First-principles data

Calculations on Ba2Pd4InBi3 (P-4m2) with r²SCAN+rVV10 yield a reflectance (λ = 450 nm) of 33 %, a reflectance (λ = 550 nm) of 47 %, a reflectance (λ = 633 nm) of 61 % and a reflectance (λ = 650 nm) of 61 %. Calculations on L12 Pt3In with r2SCAN yield a reflectance (λ = 450 nm) of 60 %, a reflectance (λ = 550 nm) of 70 %, a reflectance (λ = 633 nm) of 64 % and a reflectance (λ = 650 nm) of 63 %. With r2SCAN, we obtain for Mn7C3 (Pnma) a reflectance (λ = 450 nm) of 50 %, a reflectance (λ = 550 nm) of 51 %, a reflectance (λ = 633 nm) of 51 % and a reflectance (λ = 650 nm) of 51 %. Calculations on Y3PtTe (P21/m) with r²SCAN+rVV10 yield a reflectance (λ = 450 nm) of 33 %, a reflectance (λ = 550 nm) of 45 %, a reflectance (λ = 633 nm) of 47 % and a reflectance (λ = 650 nm) of 48 %.